Calculated properties

BaPu2Cl8 in Cm by r2SCAN+U -> occupation n_5p per Ba atom 6.0, VBM-referenced center of mass of the occupied Ba 5p partial DOS -12.36 eV, occupation n_6d per Pu atom 1.8, occupation n_5f per Pu atom 5.2, VBM-referenced center of mass of the occupied Pu 5f partial DOS -0.80 eV, occupation n_3p per Cl atom 5.5
AlC₂SnTi₄ in P6̄m2, hexagonal by r2SCAN meta-GGA -> occupation n_5p per Sn atom 2.9, occupation n_2p per C atom 3.4, normalized first moment of the occupied C 2p projected density of states about E_F -3.61 eV
InNaSe₂ in R3̄m, rhombohedral by r2SCAN meta-GGA -> occupation n_5s per In atom 1.0, VBM-referenced center of mass of the occupied In 5s partial DOS -5.32 eV, occupation n_5p per In atom 1.6, occupation n_4p per Se atom 4.8, VBM-referenced center of mass of the occupied Se 4p partial DOS -1.69 eV
Ga₆Mg₂Rh in P3̄m1, trigonal by r2SCAN meta-GGA -> occupation n_4d per Rh atom 8.5, normalized first moment of the occupied Rh 4d projected density of states about E_F -2.86 eV, occupation n_4s per Ga atom 1.1, normalized first moment of the occupied Ga 4s projected density of states about E_F -6.67 eV, occupation n_4p per Ga atom 2.3, normalized first moment of the occupied Ga 4p projected density of states about E_F -4.08 eV
AlO₈RbS₂ in C2/m, monoclinic by r2SCAN meta-GGA -> occupation n_2p per O atom 4.9, VBM-referenced center of mass of the occupied O 2p partial DOS -3.05 eV
LaMgP₂Pd₂ in P3̄m1, trigonal by r2SCAN meta-GGA -> occupation n_5d per La atom 2.1, occupation n_4f per La atom 0.2, normalized first moment of the occupied La 4f projected density of states about E_F -1.71 eV, occupation n_4d per Pd atom 9.3, normalized first moment of the occupied Pd 4d projected density of states about E_F -3.40 eV, occupation n_3p per P atom 4.0
LuO₆PaSr₂ in P2₁/c, monoclinic by r2SCAN meta-GGA -> occupation n_5d per Lu atom 1.2, VBM-referenced center of mass of the occupied Lu 5d partial DOS -2.38 eV, occupation n_4f per Lu atom 14, VBM-referenced center of mass of the occupied Lu 4f partial DOS -1.53 eV, occupation n_6d per Pa atom 1.7, VBM-referenced center of mass of the occupied Pa 6d partial DOS -2.85 eV
Ag₄AuBa₂Ga₃ in P4̄m2, tetragonal by r2SCAN meta-GGA -> occupation n_4s per Ga atom 1.6, normalized first moment of the occupied Ga 4s projected density of states about E_F -6.10 eV, occupation n_4p per Ga atom 2.6, normalized first moment of the occupied Ga 4p projected density of states about E_F -2.22 eV
C₁₆H₆CuN₈ in P1̄, triclinic by r2SCAN+rVV10 -> occupation n_3d per Cu atom 9.6, normalized first moment of the occupied Cu 3d projected density of states about E_F -1.07 eV, occupation n_2p per C atom 2.6, normalized first moment of the occupied C 2p projected density of states about E_F -6.18 eV, occupation n_2p per N atom 3.6, normalized first moment of the occupied N 2p projected density of states about E_F -4.55 eV
CrNi6Rh2 in C2/m by r2SCAN meta-GGA -> occupation n_3d per Cr atom 5.0, normalized first moment of the occupied Cr 3d projected density of states about E_F -2.64 eV, occupation n_3d per Ni atom 8.8, normalized first moment of the occupied Ni 3d projected density of states about E_F -2.27 eV, occupation n_4d per Rh atom 8.3, normalized first moment of the occupied Rh 4d projected density of states about E_F -3.26 eV
Tl3Er2YSe6 in C2/m by r2SCAN+rVV10 -> occupation n_6s per Tl atom 1.9, VBM-referenced center of mass of the occupied Tl 6s partial DOS -5.02 eV, occupation n_6p per Tl atom 0.9, occupation n_5d per Er atom 1.8, occupation n_4d per Y atom 1.8, occupation n_4p per Se atom 4.7
Cl₇Mn₂Rb₂Tl in I4/mmm, tetragonal by r2SCAN+U+rVV10 -> occupation n_4p per Rb atom 6.0, VBM-referenced center of mass of the occupied Rb 4p partial DOS -9.18 eV, occupation n_6s per Tl atom 2.0, VBM-referenced center of mass of the occupied Tl 6s partial DOS -3.09 eV, occupation n_6p per Tl atom 0.7, occupation n_3d per Mn atom 5.2